We ran HSE06 ΔSCF on r2SCAN geometries on an In atom (with a share of the trapped electrons; neighbours O at 2.28 and 2.30 Å; nearest metal Zn at 3.41 Å; 3.56 Å from the defect) at interstitial H (charge -1; as a hydroxyl; nearest metals Ga at 2.3 Å, In at 2.6 Å, Zn at 3.0 Å, Ga at 3.1 Å and In at 3.1 Å) in low-density amorphous InGaZnO₄ (4.75 g/cm³) (remark: not checked against measurements; a learned potential made the glass; metals trap two of the electrons, and in HSE06 such forms are almost never as stable as charge +1; without the cell's charged background, about 0.2 eV higher per unit of positive charge) and found that its In 3d XPS binding energy shift vs. the mean over In atoms in the defect-free film is -0.24 eV. We ran LAK ΔSCF on r2SCAN geometries on an In atom (neighbours O at 2.11, 2.14, 2.14, 2.16 and 2.43 Å; H at 1.89 Å; nearest metal In at 3.23 Å; 1.89 Å from the defect) at interstitial H (charge -1; as H on metal; nearest metals In at 1.9 Å, In at 1.9 Å, In at 2.6 Å, In at 2.6 Å and In at 3.8 Å) in amorphous In₂O₃ (a-In₂O₃) (remark: not checked against measurements; a learned potential made the glass; usually not the lowest form at this charge; without the cell's charged background, about 0.2 eV higher per unit of positive charge) and found that its In 3d XPS binding energy shift vs. the mean over In atoms in the defect-free film is -0.30 eV.